Simulation summary

With optB88-vdW//rev-vdW-DF2, we obtain for the deposition of Rh(s) from RhF6(g) and 3/2 CH3OH(g), releasing 3/2 CO(g) and 6 HF(g) (remark: this method missed its lab check, putting depositions too far uphill) an electronic energy change of the reaction, ΔE of -4.72 eV, a reaction free energy at 200 °C with each gas at 1 bar of -8.35 eV, a reaction free energy at 300 °C with each gas at 1 bar of -9.05 eV and a reaction free energy at 400 °C with each gas at 1 bar of -9.75 eV.